Simulation summary

interstitial O near the interface of amorphous ZrO2 on amorphous Al2O3, 2.6 Å into the amorphous Al2O3 from interface 2, bonded to 2 Al + 1 O at charge +2, bonded to 3 Al at charge -2 by r2SCAN (remark: one site in one model; one charge is only metastable; the glass itself may hold the carrier; the same calculation in HSE06 missed its lab check) → +1/0 trap level above the valence band edge of amorphous ZrO2 0.19 eV